Simulation summary

cubic Al1 Ru1 [Pm-3m], vacancy-assisted Nb migration, begun from Nb on an Ru site and an Ru vacancy, lowest pair configuration with Nb relocated to an Al site
functional: PBEsol on r2SCAN geometries
remark: not checked against measurements; the host rearranges differently round the pair and the lone vacancy
vacancy–solute binding energy, positive for attraction: 0.60 eV